First-principles data

chromium vanadium molybdenum oxide (CrVMoO₇) in #2, at T = 600 K | r2SCAN+U | intragrain lattice thermal conductivity along a for a grain size of 100 nm 2.2 W/m-K | single-grain lattice thermal conductivity κl (b axis, 100 nm grain) 1.4 W/m-K | c-axis lattice thermal conductivity of a single 100 nm grain 1.8 W/m-K
lithium iron chloride (Li₂FeCl₄) in #65 | HSE | largest absolute integrated magnetization in any Fe atomic sphere 3.61 Bohr magnetons